First-principles data

| Compound | Symmetry | Method | Result |
|---|---|---|---|
| C₁₃H₁₆O₃ | P2₁ | r²SCAN+rVV10 | conduction-band density-of-states effective mass 15 m_0; Nc at 300 K 1.4e+21 cm^-3; splitting between the lowest and second-lowest conduction bands 0.00 eV; hole effective mass mp* 13 m_0; hole DOS mass mdh 11 m_0; effective valence band density of states (300 K) 8.9e+20 cm^-3 |
| NiRuGe4 | I4/mcm | r2SCAN | 450 nm reflectance 47 %; 550 nm reflectance 44 %; 633 nm reflectance 46 %; 650 nm reflectance 47 % |